Simulation summary

RPBE on rescaled r²SCAN geometries gives a free-standing 1.1 nm thick (111) film of TiN (Fm-3m) (9 atomic layers, both faces Ti-terminated, 300 K, current along [1-21]) (remark: not checked against measurements) a ballistic conductance per width of 9.47 G₀/nm, a ballistic conductance per cross-sectional area of 0.660 ×10¹⁵ S/m², a ratio to the bulk's ballistic conductance per area of 0.526, a ratio to the bulk's conductivity (at the same constant relaxation time) of 0.201 and a share of the ballistic conductance in the majority spin channel of 47 %.

PBEsol + non-self-consistent spin-orbit coupling on rescaled r²SCAN geometries predicts that a free-standing (111) nanofilm (thickness 0.77 nm) of RhAl (rhodium aluminide) (Pm3̄m) (thickness 9 atomic layers, two Al-terminated surfaces, T = 300 K, I ∥ [12̄1]) (remark: not checked against measurements) has a ballistic conductance per width of 5.55 G₀/nm, a ballistic conductance per cross-sectional area of 0.557 ×10¹⁵ S/m², a ratio to the bulk's ballistic conductance per area of 1.28 and a ratio to the bulk's conductivity (at the same constant relaxation time) of 1.21.

RPBE on rescaled r²SCAN geometries gives a free-standing (110) nanofilm (thickness 0.64 nm) of AlIr (Pm3̄m) (slab of 3 atomic layers, ordered O adlayer (7.9 atoms/nm²) on the top surface, 300 K, transport along [11̄0]) (remark: not checked against measurements) a ballistic conductance per width of 3.86 G₀/nm, a ballistic conductance per cross-sectional area of 0.465 ×10¹⁵ S/m², a ratio to the bulk's ballistic conductance per area of 1.45, a ratio to the bulk's conductivity (at the same constant relaxation time) of 0.600 and a ratio to the clean film's ballistic conductance (along the same crystal direction) of 0.543.

PBEsol on rescaled r²SCAN geometries gives a free-standing (110) nanofilm (thickness 0.21 nm) of RuSi (ruthenium monosilicide) (Pm3̄m) (conduction along [001] at 300 K, thickness of 1 atomic plane) (remark: not checked against measurements) a ballistic conductance per width of 3.98 G₀/nm, a ballistic conductance per cross-sectional area of 1.50 ×10¹⁵ S/m², a ratio to the bulk's ballistic conductance per area of 3.30, a ratio to the bulk's conductivity (at the same constant relaxation time) of 1.48 and a share of the ballistic conductance in the majority spin channel of 36 %.

PBEsol on rescaled r²SCAN geometries gives a free-standing (001) nanofilm (thickness 1.25 nm) of TiSi (titanium monosilicide) (Pnma) ([100] transport at 300 K, slab of 20 atomic layers, each face cut at a mixed Si–Ti layer 1.13 Å above the next such layer) (remark: not checked against measurements) a ballistic conductance per width of 4.04 G₀/nm, a ballistic conductance per cross-sectional area of 0.252 ×10¹⁵ S/m², a ratio to the bulk's ballistic conductance per area of 0.993 and a ratio to the bulk's conductivity (at the same constant relaxation time) of 0.415.

RPBE on rescaled r²SCAN geometries predicts that a free-standing (111) nanofilm (thickness 0.71 nm) of Al₃Sc (scandium trialuminide) (Pm3̄m) (slab of 3 atomic layers, ordered O adlayer (3.5 atoms/nm²) on the top surface, 300 K, transport along [12̄1]) (remark: not checked against measurements) has a ballistic conductance per width (Fermi level shifted by -0.2 eV) of 3.88 G₀/nm, a ballistic conductance per width (Fermi level shifted by -0.1 eV) of 3.84 G₀/nm, a ballistic conductance per width (Fermi level shifted by +0.1 eV) of 3.21 G₀/nm and a ballistic conductance per width (Fermi level shifted by +0.2 eV) of 3.22 G₀/nm.

PBEsol on rescaled r²SCAN geometries gives a free-standing (101) nanofilm (thickness 1.19 nm) of WSi₂ (tungsten disilicide) (I4/mmm) (atomic layers: 12, termination: Si on W (both faces), unrelaxed first interlayer spacing: 0.99 Å, temperature: 300 K, current direction: [11̄1̄]) (remark: not checked against measurements) a ballistic conductance per width (Fermi level shifted by -0.2 eV) of 7.62 G₀/nm, a ballistic conductance per width (Fermi level shifted by -0.1 eV) of 6.91 G₀/nm, a ballistic conductance per width (Fermi level shifted by +0.1 eV) of 5.77 G₀/nm and a ballistic conductance per width (Fermi level shifted by +0.2 eV) of 4.92 G₀/nm.

PBEsol on rescaled r²SCAN geometries predicts that a free-standing 0.99 nm thick (110) film of CuAl2 (I4/mcm) (9 atomic layers, both faces Al-terminated and cut 1.35 Å above the next Al layer, with 4.9 H atoms/nm² adsorbed in an ordered layer on the top face, 300 K, current along [001]) (remark: not checked against measurements) has a ballistic conductance per width of 8.86 G₀/nm, a ballistic conductance per cross-sectional area of 0.692 ×10¹⁵ S/m², a ratio to the bulk's ballistic conductance per area of 0.605, a ratio to the bulk's conductivity (at the same constant relaxation time) of 0.393 and a ratio to the clean film's ballistic conductance (along the same crystal direction) of 0.747.

DFT-r2SCAN predicts that a free-standing (111) nanofilm (thickness 0.69 nm) of Al (aluminum) (Fm3̄m) (slab of 3 atomic layers, ordered Cl adlayer (7.3 atoms/nm²) on the top surface, 300 K, transport along [12̄1]) (remark: not checked against measurements; partly reconstructed from the ideal cut; the adsorbed atoms are so close that they probably repel and overlap) has a ballistic conductance per width of 13.2 G₀/nm, a ballistic conductance per cross-sectional area of 1.48 ×10¹⁵ S/m², a ratio to the bulk's ballistic conductance per area of 1.04, a ratio to the bulk's conductivity (at the same constant relaxation time) of 0.898 and a ratio to the clean film's ballistic conductance (along the same crystal direction) of 1.20.

PBEsol on rescaled r²SCAN geometries gives a free-standing (100) nanofilm (thickness 0.67 nm) of NbP (niobium phosphide) (I4₁md) (4-layer slab at 300 K, current in the [001] direction) (remark: not checked against measurements) a ballistic conductance per width of 2.36 G₀/nm, a ballistic conductance per cross-sectional area of 0.275 ×10¹⁵ S/m², a ratio to the bulk's ballistic conductance per area of 10.2 and a ratio to the bulk's conductivity (at the same constant relaxation time) of 8.32.

RPBE on rescaled r²SCAN geometries predicts that a free-standing (100) nanofilm (thickness 1.71 nm) of Rh (rhodium metal) (Fm3̄m) (9-layer slab at 300 K, current in the [001] direction) (remark: not checked against measurements) has a ballistic conductance per width (Fermi level shifted by -0.2 eV) of 41.6 G₀/nm, a ballistic conductance per width (Fermi level shifted by -0.1 eV) of 39.7 G₀/nm, a ballistic conductance per width (Fermi level shifted by +0.1 eV) of 42.7 G₀/nm and a ballistic conductance per width (Fermi level shifted by +0.2 eV) of 41.6 G₀/nm.

DFT-r2SCAN gives a free-standing (111) nanofilm (thickness 0.74 nm) of NiAl (nickel monoaluminide) (Pm3̄m) (9 atomic layers, Al-terminated on both sides, ordered Cl adlayer of 7.1 atoms/nm² on the top surface, T = 300 K, transport along [12̄1]) (remark: not checked against measurements) a ballistic conductance per width of 8.34 G₀/nm, a ballistic conductance per cross-sectional area of 0.869 ×10¹⁵ S/m², a ratio to the bulk's ballistic conductance per area of 0.830, a ratio to the bulk's conductivity (at the same constant relaxation time) of 0.776 and a ratio to the clean film's ballistic conductance (along the same crystal direction) of 0.919.

DFT-r2SCAN predicts that a free-standing (100) nanofilm (thickness 0.63 nm) of Mo (molybdenum) (Im3̄m) (slab of 4 atomic layers, ordered F adlayer (10.1 atoms/nm²) on the top surface, 300 K, transport along [001]) (remark: not checked against measurements) has a ballistic conductance per width (Fermi level shifted by -0.2 eV) of 7.70 G₀/nm, a ballistic conductance per width (Fermi level shifted by -0.1 eV) of 7.09 G₀/nm, a ballistic conductance per width (Fermi level shifted by +0.1 eV) of 6.65 G₀/nm and a ballistic conductance per width (Fermi level shifted by +0.2 eV) of 6.56 G₀/nm.

PBEsol on rescaled r²SCAN geometries gives a free-standing (0001) nanofilm (thickness 0.43 nm) of WC (tungsten carbide) (P6̄m2) (thickness 3 atomic layers, two W-terminated surfaces, T = 300 K, I ∥ [11̄00]) (remark: not checked against measurements; very sensitive to the Fermi level) a ballistic conductance per width of 3.54 G₀/nm, a ballistic conductance per cross-sectional area of 0.646 ×10¹⁵ S/m², a ratio to the bulk's ballistic conductance per area of 2.13 and a ratio to the bulk's conductivity (at the same constant relaxation time) of 2.35.

PBEsol + non-self-consistent spin-orbit coupling on rescaled r²SCAN geometries gives a free-standing (101̄0) nanofilm (thickness 1.19 nm) of Os (osmium) (P6₃/mmc) (10-atomic-layer slab, Os termination on both sides, each cut 0.79 Å above the adjacent layer, 300 K, current ∥ [12̄10]) (remark: not checked against measurements; functionals differ widely on its moments) a ballistic conductance per width of 18.4 G₀/nm, a ballistic conductance per cross-sectional area of 1.20 ×10¹⁵ S/m², a ratio to the bulk's ballistic conductance per area of 1.07 and a ratio to the bulk's conductivity (at the same constant relaxation time) of 0.739.

PBEsol on rescaled r²SCAN geometries predicts that a free-standing (100) nanofilm (thickness 0.41 nm) of Ag (silver) (Fm3̄m) (2-layer slab at 300 K, current in the [001] direction) (remark: not checked against measurements) has a ballistic conductance per width (Fermi level shifted by -0.2 eV) of 5.18 G₀/nm, a ballistic conductance per width (Fermi level shifted by -0.1 eV) of 5.30 G₀/nm, a ballistic conductance per width (Fermi level shifted by +0.1 eV) of 5.50 G₀/nm and a ballistic conductance per width (Fermi level shifted by +0.2 eV) of 5.60 G₀/nm.